formula	system	functional	remark	thickness below which it is more stable than the wurtzite (P63mc) phase (at that phase's density) [nm]
free film of body-centred tetragonal (P42/mnm) GaN	bare surfaces, thermodynamic estimate from bulk and surface energies alone	one-shot HSE06 on r2SCAN+rVV10 orbitals and geometries	the same calculation in r2SCAN+rVV10 missed its lab check; rough under about 2 nm	1.6
free film of body-centred tetragonal (P42/mnm) ZnO	Δμ_H2O = -1.5 eV relative to a free H2O molecule at 0 K, bulk and surface energies only	LDA on r2SCAN+rVV10 geometries	the same calculation in r2SCAN+rVV10 missed its lab check; rough under about 2 nm	0.67